| Formula | System | Functional | Remark | Sphere-integrated spin magnetization of the escaping fragment at 11.8 fs [μB] | Sphere-integrated spin magnetization of the escaping fragment at 23.8 fs [μB] | Sphere-integrated spin magnetization of the escaping fragment at 35.8 fs [μB] | Sphere-integrated spin magnetization of the escaping fragment at 52.3 fs [μB] | Sphere-integrated spin magnetization of the escaping fragment at 70.3 fs [μB] | Sphere-integrated spin magnetization of the escaping fragment at 94.3 fs [μB] |
|---|---|---|---|---|---|---|---|---|---|
| hydroxylated monoclinic HfO2(-111), with 2.3 terminal OH, 2.3 bridging OH and 2.3 H2O per nm² | recoil ejection of Hf from the surface, kick along the outward normal to the Hf atom, which has 6 Hf-O bonds to the surface and lies 2.31 Å below the highest atom, 1.31 nm² cell at 0 K, one trajectory after a recoil of 20.85 eV, the departing fragment being the kicked atoms with any ligands that hung on them, less any that have broken away | r2SCAN molecular dynamics | may be off, as the trajectory didn't conserve energy well | 0.00 | 0.00 | 0.00 | 0.00 | 0.00 | 0.00 |